rev-vdW-DF2 predicts that HfZr2S5Te (P1) (P1 order with 56% unlike pairs) has an enthalpy of formation of -1.56 eV atom⁻¹.
r²SCAN predicts that NbCoGe (Pnma) has a density of electronic states g(E) within roughly 0.4 eV on either side of the Fermi level of 0.540 states/eV per atom.
PET-OMAD-S (machine-learned potential) gives ordered InP₀.₅As₀.₅ (Pm) ((100) biaxial strain, ε = +1.5%) a strain energy per atom of 4.005 meV/atom and an average in-plane stress (σxx + σyy)/2 (tensile > 0) of 1.566 GPa.
HSE06+D3 gives CSe2 (P42/mnm) (at 4 GPa) (remark: doubtful) a harmonic average of the effective mass of holes over crystal directions of 0.489 mₑ.
HSE gives CuIr₃Si₄Zr₂ (P4̄m2) ((001) biaxial strain, ε∥ = +3%, ε⊥ = 0) a density of electronic states g(E) within roughly 0.2 eV on either side of the Fermi level of 0.400 states/eV per atom, a strain energy per atom of 32.94 meV/atom and an average in-plane stress (σxx + σyy)/2 (tensile > 0) of 10.42 GPa.
HSE predicts that AlAsCsH (P3m1) ((0001) biaxial strain, ε = +0.8%) has an atomic volume of 25.1 Å³ per atom.
r²SCAN gives C₄Cr₂NbTa (Cmmm) a magnetic moment per atom of 0.62 Bohr magnetons per atom.
rev-vdW-DF2 predicts that Si2S3Se (P1) (Cm order) has an atomic volume of 25.1 Å³ per atom.
GGA-PBEsol gives pyrite platinum dinitride ([001] axis strained by +1.5%, remaining dimensions unchanged) (remark: doubtful) a harmonic average of the effective mass of holes over crystal directions of 0.252 mₑ.
DD-r2SCANH gives GdHS (P6̄m2) a theoretical energy gap of 2.20 eV.
optPBE-vdW predicts that C₂CrMo₂N₂Ti (P3̄m1) has an atomic volume of 9.9 Å³ per atom.
GGA-PBEsol gives BeFe₂Si (P4/mmm) an atomic volume of 9.5 Å³ per atom.